Sc2O2Te [P21/m] was studied in r2SCAN meta-GGA, where its volume equals 17.1 Å³/atom. Within r2SCAN meta-GGA, LiGdMg6Ga8Al8O32 [P1] is found to have a volume of 9.8 Å³/atom. SrCaMg4N4 [P-3m1] was studied in HSE06 hybrid DFT, where its volume equals 13.6 Å³/atom. Within r2SCAN meta-GGA, Cs2Cu3GaS4 [Ibam] is found to have a volume of 22.3 Å³/atom.